- monoclinic cerium tantalate: r2SCAN+U elastic tensor component C11 196 GPa, elastic tensor component C12 87.5 GPa, elastic tensor component C13 84.3 GPa, elastic tensor component C22 277 GPa, elastic tensor component C23 126 GPa, elastic tensor component C33 265 GPa
- HfNi5B2 [Immm]: DFT (r2SCAN) elastic tensor component C11 336 GPa, elastic tensor component C12 178 GPa, elastic tensor component C13 206 GPa, elastic tensor component C22 441 GPa, elastic tensor component C23 144 GPa, elastic tensor component C33 372 GPa